Computed values

DFT (r2SCAN) predicts that Mg3CuGa2Al3 (P-62m) has a ΔH_f of -0.17 eV per atom.